Calculations on Ba2Sr4As3F2 (I4/mmm) with r2SCAN+rVV10 yield a formation enthalpy of -2.1 eV/atom.
Calculations on FeNi2Zn (Pmmm) with r²SCAN yield a formation enthalpy of -0.1 eV/atom.
With r2SCAN+rVV10, we obtain for MnSnSe4 (C2/m) a formation enthalpy of -0.5 eV/atom.
Calculations on HfTiMoNi (P4mm) with r²SCAN yield a formation enthalpy of -0.2 eV/atom.
Calculations on MnPtIrO6 (P-31c) with r2SCAN+U yield a formation enthalpy of -1.1 eV/atom.
Calculations on C14H16NiO2P2Se4 (P-1) with r2SCAN+rVV10 yield a formation enthalpy of -0.2 eV/atom.
Calculations on In3AlSb4 (P-43m) with r2SCAN+rVV10 yield a formation enthalpy of -0.2 eV/atom.
With r2SCAN+rVV10, we obtain for Tl2CdBr4 (Pbam) a formation enthalpy of -1.0 eV/atom.
Calculations on YHfAl4 (F-43m) with r²SCAN yield a formation enthalpy of -0.5 eV/atom.
Calculations on Co6NiRh (Amm2) with r²SCAN yield a formation enthalpy of 0.0 eV/atom.
With r²SCAN, we obtain for ZnGaON (Pmc21) a formation enthalpy of -1.1 eV/atom.
With r²SCAN, we obtain for K4Nb8SiO18(PO4)4 (P-4m2) a formation enthalpy of -2.8 eV/atom.
With r²SCAN, we obtain for Li2La2Rh4B (I4/mmm) a formation enthalpy of -0.6 eV/atom.
Calculations on Sr2Ni3RhSn4 (P-4m2) with r²SCAN yield a formation enthalpy of -0.5 eV/atom.
With r2SCAN+rVV10, we obtain for NpPuTe6 (Amm2) a formation enthalpy of -1.0 eV/atom.
Calculations on Mg2Ge3O8 (C2/m) with r²SCAN yield a formation enthalpy of -2.2 eV/atom.